Calculated properties

bulk Janus 3R-MoSSe, +2% [11$\bar{2}$0] uniaxial strain by LDA => hole mass (harmonic mean over directions) 0.714 m_e
TiCrC2 [P4/mmm] by PET-OMat-S (machine-learned potential) (remark: without LO-TO splitting) => highest zone-center phonon 664 cm-1
Zn$_3$CdS$_3$Se [P3m1], (0001) biaxial strain, ε$_∥$ = +4.5%, ε$_⊥$ = 0 by GGA-PBEsol => mean distance to the nearest neighbour 2.419 Å, shortest distance from S to its first shell of neighbours 2.352 Å, longest distance from S to its first shell of neighbours 2.567 Å
NaK$_3$Se$_2$O$_6$ [P$\bar{3}$] by GGA-PBEsol => volume 17.1 Å³/atom